Calculated properties

crystal  symmetry  theory  calculated band gap with SOC [eV]
platinum gallium arsenide (Pt5GaAs)  P4/mmm, tetragonal  HSE06  0.00
intermetallic Sr6Ag3Au  P21/m, monoclinic  r2SCAN  0.00
intermetallic Ca2RuSn2  C2/m, monoclinic  r2SCAN  0.00
Sc6AlSn2  P-62m  r2SCAN  0.00
BaAt3  P21/m, monoclinic  HSE06  0.00
VCrMnIr  F-43m  r2SCAN  0.00
cesium gadolinium gold telluride (CsGdAuTe3)  Cmcm, orthorhombic  r2SCAN+rVV10  0.00
Cu2IrS4  Imma  r2SCAN  0.00
Hf2Ru5B2Sb  P4/mbm, tetragonal  r2SCAN  0.00
intermetallic Ba2Au3ZnIn4  P-4m2, tetragonal  r2SCAN  0.00
LuAgSn  P-62m  HSE06  0.00
intermetallic K2Na3Pb  R-3m, rhombohedral  r2SCAN  0.00
hafnium iron silicide (HfFe6Si6)  P6/mmm, hexagonal  r2SCAN  0.00
intermetallic In5Sn  C2/m, monoclinic  r2SCAN  0.00
Hf2FeSi  Cmcm  r2SCAN  0.00
barium rhodium silver antimonide (BaRhAgSb2)  P4/nmm, tetragonal  HSE06  0.00